Simulation summary

DFT-r2SCAN predicts that the (001) surface of Ag2Zn in I4/mmm (ending in Ag over Zn) has a half the trace of the surface stress tensor (tensile positive) of 1.4 N/m.